Crystal, Space group, Theory, Volume [Å3/atom]
CdZnS2, I-42d, DFT (PBEsol), 21.8
Ge1 Pt1 Si1, P4/mmm, MACE-MPA-0 (machine-learned potential), 17.5
Mo1 Nb1 Se8 Ta1 W1, Pm, r²SCAN+D3(BJ), 21.2
Ta8V8Fe5Co3, P422, MACE-MPA-0 (machine-learned potential), 14.1